Simulation summary

formula  system  functional  remark  result
bare Si(100) p(2×2) surface with tilted dimers  N atom (bonded to 2 H and N, and to Si of the surface) of intact adsorbed N2H4, areal coverage of 0.85 per square nanometer  r2SCAN on r2SCAN+rVV10 geometries  at best metastable, as a reacted form is lower  Bader charge of N (ground state) -1.04 e; Bader charge of N (with the core hole, counting its charge) -1.13 e; adsorbate's gain of Bader electrons with the core hole (which overstates the charge transfer) 0.28
bare Ru(0001)  reaction HfCp(NMe2)3 → C11H22HfN3* + H* (by C-H scission; HfCp(NMe2)3 = (cyclopentadienyl)tris(dimethylamido)hafnium) at a full inhibitor layer of thiophene (bound by thiophene → C4H4S*; 2.5 per nm²), 1.57 nm² cell, gas at 10 Pa  transition-state theory on optB88-vdW//r2SCAN+rVV10  not checked against measurements; with estimated vibrations  Arrhenius activation energy of the reaction from the adsorbed state (250 °C) 0.66 eV; log10 of the rate constant of the reaction from the adsorbed state in s⁻¹ (250 °C) 2.0; log10 of the reverse rate constant in s⁻¹ (250 °C) 12.6; log10 of the reaction probability per collision (250 °C) -7.6
clean Si-Co-Si trilayer-terminated CoSi2(111)  reacted SiH3(NEt2) (split into C4H12NSi (on Co and Si) and H (on Co and Si)), areal coverage of 0.91 per square nanometer  r2SCAN on r2SCAN+rVV10 geometries  other products may be lower  work function with the adsorbate 4.12 eV
Mo(321): cyclo[C(CH2CH3)CH2CH2CH2CH2CH2]* → cyclo[C(CH2CH3)CH2CH2CH2CH2CH]* + H*  -  harmonic transition-state theory on optB88-vdW//rev-vdW-DF2  the same calculation in rev-vdW-DF2 missed its lab check on barriers  log10 of the forward rate constant in s⁻¹ (200 °C) 12.0; log10 of the forward rate constant in s⁻¹ (300 °C) 12.2; log10 of the forward rate constant in s⁻¹ (400 °C) 12.4; log10 of the backward rate constant in s⁻¹ (300 °C, per site at unit coverages) 5.0
a-InGaZnO4 at a low density of 5.53 g/cm³  H atom (neighbours Zn at 1.66 Å (which has 3 O), Ga at 1.71 Å (4 O); nearest O at 2.45 and 2.51 Å) at an O vacancy holding one H (charge -1; as H on metal; the missing O was bonded to 1 In, 1 Ga and 2 Zn; nearest metals Zn at 1.9 Å, Ga at 1.9 Å, In at 2.3 Å, Zn at 2.4 Å and Ga at 3.5 Å)  r2SCAN meta-GGA  such values missed their lab check, which had only other elements; a learned potential made the glass; it may ionize in a larger cell; metals trap two of the electrons, and in HSE06 such forms are almost never as stable as charge +1  quadrupole coupling C_Q of ²H 0.090 MHz; field-gradient asymmetry η 0.09
Al/Rh-terminated RhAl(110) with one Rh atom 4.3 Å below the surface replaced by As  -  RPBE on rescaled rev-vdW-DF2 geometries  the same calculation in rev-vdW-DF2 missed its lab check on pure metals  substitution energy (As taken from gaseous AsH3 minus 3/2 H2, Rh returned to solid Rh) 3.43 eV
amorphous SiO2 with 4.1 OH per nm²  (cyclopentadienyl)tris(dimethylamido)hafnium adsorbed on a full inhibitor layer of 2,2,6,6-tetramethyl-3,5-heptanedione (enol) (bound by Hthd + OH* → C11H19O2* + H2O; 1.4 per nm²), less one molecule per cell,, 1.45 nm² cell  transition-state theory on rev-vdW-DF2//r2SCAN+rVV10  not checked against measurements; one patch of a glass that a learned potential made; the slab has a lower form; with estimated vibrations  Arrhenius activation energy of molecular desorption (250 °C) 0.81 eV; log10 of the rate constant of molecular desorption in s⁻¹ (150 °C) 9.4; log10 of the rate constant of molecular desorption in s⁻¹ (250 °C) 11.3; log10 of the rate constant of molecular desorption in s⁻¹ (350 °C) 12.5
β-trisilicon tetranitride  N-site Se, N site, CN = 3 (Si), d_avg = 1.73 Å, M = 1 μB (q = +2), 0 μB (q = +1), metastable at q = +1  r2SCAN meta-GGA  one charge would lose its carrier to a band; this method missed its lab check  transition level above valence band (+2/+1) -0.14 eV; transition level below conduction band (+2/+1) 5.13 eV